At the r²SCAN+rVV10 level, H2O adsorbed on a full inhibitor layer of butyltrihydroxysilane (bound by Si(nBu)(OH)3 + OH* → SiC4H11O3* + H2O; 4.2 per nm²) on amorphous HfO2 with 6.7 OH/nm² (surface cell area 1.19 nm²) (remark: one patch of a glass that a learned potential made; the reference surface relaxed to a lower form) shows a change in the cell's dipole moment on adsorption (positive if its positive end points outward) of -0.01 e Å, a zero-point correction to the adsorption energy of 0.12 eV and a harmonic entropy of adsorption (250 °C, 1 bar) of -151 J/(mol K).